DFT results

TaFeRu2 (#123) | PBEsol | net magnetic moment μ 0.44 Bohr magnetons per atom
CaMg (#65) | PET-OMAD-S (machine-learned potential) | G_VRH 13.83 GPa | Hill-averaged Young's modulus 35.12 GPa | highest zone-center phonon frequency of the computed cell 202.6 cm⁻¹ | Poisson's ratio (Hill) 0.270 | polycrystalline longitudinal sound velocity 4.966 km/s | transverse elastic wave velocity in the polycrystal 2.789 km/s